Computed values

formula, system, method, effective coordination number of O, mean bond length of O [Å]
polar orthorhombic (Pca21) Hf0.5Zr0.5O2 with La on 6.25% of the cation sites and compensating vacancies on 1.56% of the O sites, "(001)-oriented film at -2% biaxial strain, single Hf15Zr15La2O63 special quasirandom structure", r2SCAN+rVV10, 3.3, 2.125
polar orthorhombic (Pca21) Hf0.5Zr0.5O2 with Sc on 6.25% of the cation sites and compensating vacancies on 1.56% of the O sites, "-1% biaxial strain relative to the polar phase's (111) plane, lowest-energy orientation for this phase, one Hf15Zr15Sc2O63 SQS cell", r2SCAN+rVV10, 3.4, 2.128